Compound & Space group & Case & Method & Orientationally averaged effective hole mass (harmonic average) [mₑ] \\
\hline
monoclinic Sn2GeZnO4 & Pm, monoclinic & two-dimensional structure, 2 monolayers & r2SCAN+rVV10 & 0.914 \\